1. Mo-Cu-Rh compound Mo2CuRh (space group I4/mmm): DFT (PBEsol) bulk modulus B_0 258 GPa
2. Fe-Ir compound Fe5Ir (space group C2/m): HSE06 hybrid DFT DOS within ~0.2 eV of E_F 0.364 states/eV per atom, spin polarization around the Fermi energy -44.34 %, largest local spin magnetic moment μ_spin 3.208 μB
3. PbHgSeTe (space group P3m1): r2SCAN meta-GGA mass density 6.780 g/cm^3, ⟨d_NN⟩ 2.832 Å, a-axis length 4.503 Å, c-axis length 17.13 Å, average of the 4 shortest interatomic distances from the Pb site 3.084 Å
4. MgScSn2 (space group P4/mmm): r2SCAN meta-GGA lowest zone-center optical phonon frequency (negative if imaginary) 96.58 cm^-1